La₂AlTe [R3̄m, No. 166]
functional: hybrid DFT (HSE06)
remark: without LO-TO splitting
highest zone-center phonon frequency: 254 cm-1

Li₃NbS₂Se₂ [Cmm2, No. 35], +1.6% (100) biaxial strain
functional: DFT (PBEsol)
energy relative to the unstrained cell: 0.716 meV/atom
mean in-plane stress, positive in tension: 0.314 GPa

FrCrF₆ [R3̄m, No. 166], ferromagnetic (101̄0) planes stacked antiferromagnetically
functional: DFT (r2SCAN)
volume: 18.0 Å³/atom

TaVPt₈ [Cmmm, No. 65]
functional: DFT (r2SCAN)
density: 19.54 g/cm³
mean distance to the nearest neighbour: 2.733 Å
lattice constant a: 3.899 Å
lattice constant b: 20.05 Å
lattice constant c: 3.899 Å
mean distance from the V site to its 12 nearest neighbours: 2.730 Å

Sc₃CoIn₂ [P4/mmm, No. 123], at 10 GPa
functional: DFT (PBEsol)
net magnetic moment: 0.00 μB/atom

WZn7 [I4/mmm]
functional: PET-OMat-S (machine-learned potential)
remark: without LO-TO splitting
highest zone-center phonon frequency: 196 cm-1

InAl5N6 [P3m1]
functional: PET-MAD-S 1.6 (machine-learned potential)
volume: 11.2 Å³/atom

InAl₃BAs₅ [R3m, No. 160]
functional: DFT (PBEsol)
shear modulus (Hill average): 36.26 GPa
Young's modulus (Hill average): 93.32 GPa
elastic constant C11: 118.7 GPa
elastic constant C12: 49.19 GPa
elastic constant C13: 41.36 GPa
elastic constant C33: 159.1 GPa

MnGeSe₄ [P2/m, No. 10], spin-restricted
functional: DFT (LDA)
density of states within about 0.4 eV of the Fermi level: 0.932 states/eV per atom

NpPd5Al2 [I4/mmm]
functional: DFT (PBEsol)
remark: not the ground state
formation energy: -0.63 eV/atom

Hf₃NbN₄ [C2/c, No. 15]
functional: DFT (r2SCAN)
density: 12.53 g/cm³
mean distance to the nearest neighbour: 2.223 Å
lattice constant a: 6.417 Å
lattice constant b: 12.59 Å
lattice constant c: 5.497 Å
β of the conventional cell: 125.2 °

W3MoO12 [I4mm], +2% biaxial strain in the (110) plane
functional: DFT (r2SCAN)
computed band gap: 0.65 eV

GeAs₄STe₆ [P3̄m1, No. 164]
functional: r2SCAN+rVV10
lattice constant a: 4.013 Å
lattice constant c: 23.06 Å
density: 6.043 g/cm³
mean distance to the nearest neighbour: 2.825 Å
shortest distance from Te to its first shell of neighbours: 2.810 Å
longest distance from Te to its first shell of neighbours: 2.988 Å

LaAuCuGa₂ [P4/nmm, No. 129], +1% (001) biaxial strain
functional: DFT (r2SCAN)
density of states within about 0.2 eV of the Fermi level: 0.539 states/eV per atom
mean in-plane stress, positive in tension: 1.188 GPa

ordered Na₀.₈Li₀.₂I [R3̄m, No. 166]
functional: DFT (PBEsol)
computed smallest direct gap: 3.659 eV

ZnZr4In5 [P4/mmm]
functional: DFT (r2SCAN)
volume: 21.5 Å³/atom